First-principles data

| Formula | System | Theory | Remark | in-plane surface stress τ in the direction of the 5.06 Å cell vector (positive in tension) [N/m] | Surface stress f⊥ (perpendicular to the 5.06 Å cell edge, positive for tension) [N/m] | Magnitude of the surface stress fxy (x along the 5.06 Å cell edge) [N/m] |
|---|---|---|---|---|---|---|
| slab model of the antipolar orthorhombic Pbca Hf₀.₅Zr₀.₅O₂ (100) surface (free-standing, 6 cation layers) | indexed on a 10.0 × 5.2 × 5.1 Å cell, Hf and Zr in alternate planes, with 1 NH3 taken up on each face per 27 Å² cell | r2SCAN+rVV10 | not checked against measurements | -2.24 | 0.35 | 0.56 |